Simulation summary

At the r2SCAN level, Lu4O4Se3 [Amm2] shows a shortest Lu–O bond length of 2.16 Å and a NN Se–Se separation of 2.44 Å. According to r2SCAN, Ag1 La5 [P4/mmm, #123] has a shortest La–Ag bond length of 3.30 Å and a NN La–La separation of 3.76 Å. According to r2SCAN, Ga2 La1 Ni2 Sc1 [P3̄m1, #164] has a shortest Ni–Ga bond length of 2.47 Å, a shortest Sc–Ni bond length of 2.79 Å and a shortest La–Ga bond length of 3.26 Å. According to r²SCAN+rVV10, Sc2H2Br3Cl [P3m1] has a shortest Sc–H bond length of 2.05 Å, a shortest Sc–Cl bond length of 2.64 Å, a shortest H–Br bond length of 2.75 Å and a shortest Sc–Br bond length of 2.76 Å. According to r2SCAN, Ag1 Al4 Au5 [Immm, #71] has a shortest Au–Al bond length of 2.64 Å and a NN Ag–Ag separation of 2.87 Å. According to r2SCAN, Mn3Co3Si2 [R3m] has a shortest Co–Si bond length of 2.39 Å, a shortest Mn–Co bond length of 2.40 Å and a NN Mn–Mn separation of 2.45 Å. According to r2SCAN, VW6Mo [P4/mmm] has a shortest V–W bond length of 2.71 Å, a NN W–W separation of 2.71 Å and a shortest W–Mo bond length of 2.73 Å. At the r2SCAN level, Ca3 In4 La1 [R3̄m, #166] shows a shortest Ca–In bond length of 3.31 Å and a shortest La–In bond length of 3.36 Å. At the r²SCAN+rVV10 level, Cr1 In1 Te2 [R3m, #160] shows a shortest Cr–Te bond length of 2.76 Å and a shortest In–Te bond length of 3.26 Å. At the r2SCAN level, Sc2NbCo2 [Immm] shows a NN Co–Co separation of 2.24 Å, a shortest Nb–Co bond length of 2.42 Å and a shortest Sc–Co bond length of 2.82 Å. At the r2SCAN level, Cu2 Hf1 Se1 Te2 [C2/m, #12] shows a shortest Cu–Se bond length of 2.43 Å, a shortest Cu–Te bond length of 2.55 Å and a shortest Hf–Te bond length of 2.76 Å. At the r2SCAN level, Au6 In1 Mn1 [C2/m, #12] shows a NN Au–Au separation of 2.85 Å, a shortest Mn–Au bond length of 2.88 Å and a shortest Au–In bond length of 2.91 Å. According to r2SCAN, Ir1 Zn2 Zr3 [P3̄m1, #164] has a shortest Zr–Ir bond length of 2.86 Å and a shortest Zr–Zn bond length of 2.86 Å. According to r2SCAN, Ca5 O12 P2 Si1 [P2₁2₁2₁, #19] has a shortest P–O bond length of 1.54 Å, a shortest Si–O bond length of 1.63 Å and a shortest Ca–O bond length of 2.27 Å. According to r²SCAN+rVV10, KCeAgTe4 [Pmmn] has a shortest Ag–Te bond length of 2.85 Å, a NN Te–Te separation of 3.16 Å, a shortest Ce–Te bond length of 3.28 Å and a shortest K–Te bond length of 3.47 Å. According to r²SCAN+rVV10, KAgHgSe2 [C2/m] has a shortest Hg–Se bond length of 2.55 Å, a shortest Ag–Se bond length of 2.62 Å and a shortest K–Se bond length of 3.22 Å.